Computed values

| Crystal | Space group | Case | Functional | Remark | Formation energy [eV] |
|---|---|---|---|---|---|
| HfPd2P2 | P-3m1, no. 164 | neutral vacant palladium site, supercell size: 30 atoms, reference: pure elements | WC | doubtful: it includes the strain energy of another functional's geometry | 1.3 |